DFT results

Task: estimate the r²SCAN result for Cr6AlSn (R-3).
Answer: total magnetic moment per atom 0.0 μB per atom